First-principles data

According to LAK on r2SCAN geometries, an O atom (bonded to 1 Ga and 3 Zn; 2.26 Å from the defect) at an O vacancy holding two H (charge +2; as one H on metal and a hydroxyl; the missing O was bonded to 3 In and 1 Zn; nearest metals In at 2.0 Å, In at 2.3 Å, In at 2.4 Å, Zn at 2.4 Å and Zn at 3.0 Å) in amorphous InGaZnO$_4$ (a-InGaZnO$_4$) (remark: such values missed their lab check; a learned potential made the glass) has a C_Q(¹⁷O) of -2.45 MHz.